CdHgSSe in P3m1, #156, (0001)-plane biaxial strain: -2.4%, cell clamped out of plane / Stillinger-Weber (force field) / lowest zone-centre optic mode frequency (negative when imaginary) 68.45 cm^-1
Ti7Fe4Co2 in C2/m, #12, at 12 GPa / DFT (PBEsol) / density of states N(E) averaged over approximately EF ± 0.4 eV 1.186 states/eV per atom / spin polarisation in the vicinity of the Fermi level -6.65 % / largest atomic spin magnetic moment 0.525 Bohr magnetons
Ca2Li4Zn3Ga in P-4m2, #115 / MACE-MPA-0 (machine-learned potential) / atomic volume 21 A^3/atom
Li2MgC2O6 in R-3 / MACE-MPA-0 (machine-learned potential) / atomic volume 10 A^3/atom